Ga8RhSe7 (Pm), dopant pair: middle
functional: r2SCAN+D3(BJ)
shortest Rh···Rh pair distance d_min: 3.744 angstrom